DFT results

rutile GeO₂ [P4₂/mnm], vacant Ge site, charge -1, spin 1/2, about Cs symmetry, nucleus: Ge with 6 O at 1.77 to 1.96 Å, 3.48 Å from the atom with the most spin, mean of 2 alike by HSE06 hybrid DFT (remark: the state is in doubt) → ⁷³Ge NQCC (eQV_zz/h) 47.4 MHz, quadrupolar asymmetry parameter ηQ 0.43, atomic spin population (Voronoi partitioning) 0.001 electrons